First-principles data

Sr2La6LiMg3 in I4mm, No. 107 was studied in PBEsol, where its density of states within about 0.4 eV of the Fermi level equals 1.302 states/eV per atom and its energy of mixing from SrLa3Mg2 and SrLa3Li2 in the P4/mmm structure equals 2.375 meV/atom.
Within r2SCAN, a substitutional Li impurity at the Zn site (Li_{Zn}) (4-fold site) in Ba2MgZn3Si4 in P-4m2, No. 115 (1 out of 12) is found to have a density of states within about 0.4 eV of the Fermi level of 0.261 states/eV per atom.
Within r2SCAN, a neutral Ni vacancy (V_{Ni}) (next to 4 Fe and 8 Pt) in Fe2Pt4Ni3 in C2/m, No. 12 (simulation box of 36 atoms) is found to have a density of states within about 0.4 eV of the Fermi level of 0.744 states/eV per atom, a spin polarisation near the Fermi level of -57.41 %, a net spin moment of the cell of 40.61 μB and a largest spin moment on one atom of 3.419 μB.
Sn substituting for Bi in rhombohedral Bi in R-3m (1 in 32) was studied in HSE06 (remark: doubtful), where its density of states within about 0.4 eV of the Fermi level equals 0.191 states/eV per atom.
Within HSEsol, LaPdGeP in P4/nmm, No. 129 is found to have a density of states within about 0.4 eV of the Fermi level of 0.382 states/eV per atom.
A neutral Ga vacancy (V_{Ga}) (next to 2 Cu and 3 Ga) in SrCuGa6 in P4/mmm, No. 123 (simulation box of 32 atoms) was studied in HSE06, where its density of states within about 0.4 eV of the Fermi level equals 0.240 states/eV per atom.
Ti2TlInSn2 in Pm, No. 6 was studied in AM05, where its density of states within about 0.4 eV of the Fermi level equals 0.622 states/eV per atom.
Within r2SCAN, a neutral Ti vacancy (5-fold site) in Ti5As3 in P63/mcm (32-atom cell) is found to have a density of states within about 0.4 eV of the Fermi level of 0.742 states/eV per atom.
Si substituting for In in La3InGe in Fmmm (1 in 6) was studied in HISS, where its density of states within about 0.4 eV of the Fermi level equals 0.608 states/eV per atom.
Within r2SCAN, Bi substituting for Cu in Ca2CuO3 in Immm (20% Bi) is found to have a density of states within about 0.4 eV of the Fermi level of 0.160 states/eV per atom.
A neutral H interstitial (H_{i}) in MgZr9In2 in P4/mmm, No. 123 (simulation box of 24 atoms) was studied in HSE12s, where its density of states within about 0.4 eV of the Fermi level equals 0.738 states/eV per atom.
A substitutional Si impurity at the C site (Si_{C}) (site 4 of 7) in Hf4Zr3C7 in Cm, No. 8 (1 out of 21) was studied in HSE06, where its density of states within about 0.4 eV of the Fermi level equals 0.124 states/eV per atom.
Neutral antisite Fe on the Pd sublattice (Fe_{Pd}) (site 1 of 4) in Mg2FePd9 in P4/mmm, No. 123 (simulation box of 48 atoms) was studied in PBEsol, where its density of states within about 0.4 eV of the Fermi level equals 0.836 states/eV per atom, its spin polarisation near the Fermi level equals -13.44 %, its net spin moment of the cell equals 18.93 μB and its largest spin moment on one atom equals 3.154 μB.
PtPd9Bi2 in P4/mmm, No. 123 was studied in BEEF-vdW, where its density of states within about 0.4 eV of the Fermi level equals 0.979 states/eV per atom.
Within r²SCAN+SOC, HfGe in Fm-3m, No. 225 is found to have a density of states within about 0.4 eV of the Fermi level of 0.207 states/eV per atom.
Within PBEsol, neutral antisite W on the Ta sublattice (W_{Ta}) (site 1 of 3) in Ta5W3 in P4/mmm, No. 123 (simulation box of 32 atoms) is found to have a density of states within about 0.4 eV of the Fermi level of 0.843 states/eV per atom.
Au5Ag6Cu in Immm was studied in PBEsol, where its density of states within about 0.4 eV of the Fermi level equals 0.266 states/eV per atom, its shear modulus (Hill average) equals 32.65 GPa, its Young's modulus (Hill average) equals 91.10 GPa, its Poisson's ratio (Hill average) equals 0.395, its longitudinal speed of sound in a polycrystal equals 3.624 km/s and its transverse speed of sound in a polycrystal equals 1.509 km/s.
Within r2SCAN, a substitutional Co impurity at the Fe site (Co_{Fe}) in CuAl2-type FeGe2 (1 out of 8) is found to have a density of states within about 0.4 eV of the Fermi level of 0.429 states/eV per atom, a spin polarisation near the Fermi level of -10.82 %, a net spin moment of the cell of 12.64 μB and a largest spin moment on one atom of 1.990 μB.
Within mBEEF, CrP in C2/c, No. 15 is found to have a density of states within about 0.4 eV of the Fermi level of 0.748 states/eV per atom.
Within r2SCAN, W4PtCuAl10 in I4/mmm, No. 139 is found to have a density of states within about 0.4 eV of the Fermi level of 0.298 states/eV per atom.
A neutral Cu vacancy (V_{Cu}) in Sc8PdCu2 in C2/m, No. 12 (simulation box of 33 atoms) was studied in r2SCAN, where its density of states within about 0.4 eV of the Fermi level equals 0.948 states/eV per atom.
Within TM, a neutral P vacancy (V_{P}) in SrMoNiP2 in I-4m2, No. 119 (simulation box of 25 atoms) is found to have a density of states within about 0.4 eV of the Fermi level of 0.620 states/eV per atom.
Within mTASK, Sc3PdGa5 in P-62m, No. 189 is found to have a density of states within about 0.4 eV of the Fermi level of 0.223 states/eV per atom.
Within PBEsol, a neutral Pt vacancy (V_{Pt}) in PtCu in I41/amd, No. 141 (simulation box of 32 atoms) is found to have a density of states within about 0.4 eV of the Fermi level of 0.846 states/eV per atom.